* Mo3S2Se4 (space group Cm, monoclinic): MACE-MPA-0+D3(BJ) (machine-learned potential) cell volume per atom 19.1 Å³/atom
* Cd2Pb4Te3Se3 (space group C2, monoclinic): vdW-DF-C09 cell volume per atom 29.4 Å³/atom
* Pt6SiGe (space group I-42m, tetragonal): HSE12s cell volume per atom 14.8 Å³/atom
* Hf3S (space group I-4): DFT (PBEsol) cell volume per atom 18.2 Å³/atom
* BiAu (space group Fddd, orthorhombic): DFT (PBEsol) cell volume per atom 24.1 Å³/atom
* GaPt6La2 (space group C2/m, monoclinic): r2SCAN meta-GGA cell volume per atom 19.2 Å³/atom
* Cs2AgAuBr3Cl3 (space group Fmm2): DFT (PBEsol) cell volume per atom 30.7 Å³/atom
* BiPd6Sc (space group P4/mmm, tetragonal): SOGGA cell volume per atom 15.8 Å³/atom
* AlY4Cl5 (space group C2/m, monoclinic): r2SCAN meta-GGA cell volume per atom 27.7 Å³/atom
* Ga3Y5Ge (space group Cm, monoclinic): r2SCAN+D3(BJ)-ATM cell volume per atom 24.2 Å³/atom
* Al2MgSeS3 (space group Cm, monoclinic): r2SCAN meta-GGA cell volume per atom 22.6 Å³/atom
* Hf5TiZr2O2 (space group I4/mmm): r2SCAN meta-GGA cell volume per atom 17.7 Å³/atom